| crystal | space group | system | method | remark | result |
|---|---|---|---|---|---|
| MoGeSi | #107 | Sn_Si center, 1 out of 9 | PBEsol | - | electronic density of states near the Fermi level (within about 0.4 eV) 0.192 states/eV per atom |
| Ga2PtFe | #123 | (1 1 0) face, t_film = 8.4 Å | LDA | doubtful | work function 5.18 eV |
| L12 NbZn3 | Pm-3m | neutral Nb vacancy, 32-atom cell, Zn-rich | SCAN | doubtful: it includes the strain energy of another functional's geometry | E_f 1.56 eV |
| GaIn3Sb4 | #38 | - | PBEsol | - | Hill shear modulus 21.25 GPa; VRH-averaged elastic modulus E 54.95 GPa; isotropic Poisson ratio (VRH) 0.293; Vickers hardness (empirical model) 3.209 GPa; polycrystalline P-wave velocity 3.585 km/s; transverse sound velocity vt of the polycrystalline aggregate 1.940 km/s |